Simulation summary

## low-density non-crystalline InGaZnO₄ (mass density 4.75 g/cm³), metal atom (of those within 4 Å) whose 1s level changes most at an O vacancy (charge +2)
r2SCAN ΔSCF results
remark: not checked against measurements; a learned potential made the glass; some sites include a lasting rearrangement of the glass
1σ scatter in ΔE_B(Zn 2p) over 14 sites where the atom is Zn: 0.50 eV